{"formula": "amorphous InGaZnO4 generated with a cooling rate of 270 K/ps", "case": "In atom (bonded to 6 O; 2.49 Å from the defect) at interstitial H (charge +1; as a hydroxyl; nearest metals In at 2.5 Å, Zn at 2.5 Å, Zn at 2.7 Å, Zn at 2.7 Å and In at 2.7 Å)", "xc": "DFT (r2SCAN)", "remark": "not checked against measurements; a learned potential made the glass; without the cell's charged background, about 0.2 eV higher per unit of positive charge; with the core hole its sign may differ", "initial-state contribution to the In 1s binding energy shift from the average over In atoms in the defect-free film [eV]": 0.20, "initial-state indium 1s core-electron binding energy minus that of the same atom without the defect [eV]": 0.13}